1. triclinic Al₃Ca₃N₅ in P-1, compare: mixture: LDA against the same mixture relaxed again energy in LDA above the mixture of its competing phases 1 meV per atom
2. hexagonal Ge₂Ta in P6₂22, compare: mixture: LDA against the same mixture relaxed again energy in LDA above the mixture of its competing phases -89 meV per atom
3. orthorhombic GaGd₂O₇Sb in Imma, compare: mixture: LDA against the same mixture relaxed again energy in LDA above the mixture of its competing phases -6 meV per atom